Within DFT-PBEsol, Rh₄Cu (space group I4/m, #87) is found to have a bulk modulus of 267 GPa.
Within DFT-r2SCAN, Rb₄Au₄Se₃S (space group Imm2, #44) is found to have a volume of 32 Å³/atom.